Computed values

Formula	Case	Method	Remark	Isotropic ²⁵Mg hyperfine coupling a [MHz]	Axial ²⁵Mg hyperfine coupling b (A∥ = a + 2b) [MHz]
rock-salt MgO	vacancy on the Mg sublattice complexed with F on the O site, charge 0, spin 1/2, about C4v symmetry, nucleus: Mg with 6 O at 2.04 to 2.15 Å, 2.15 Å from the atom with the most spin, mean of 4 alike	PBEsol on HSE06 geometries	HSE06, which gave the structure, may spread the hole too far; the isotropic part lacks core polarization	1.86	-0.11
4H-SiC	Ti on the Si site complexed with Mg on the Si site, 4H polytype, charge 0, spin 1, on the quasi-cubic site of Si and the quasi-cubic site of Si, about C1 symmetry, nucleus: Mg with 4 C at 2.04 to 2.14 Å, part of the defect, 2.14 Å from the atom with the most spin	r²SCAN on HSE06 geometries	the ground state is unsure; the isotropic part lacks core polarization	4.72	1.61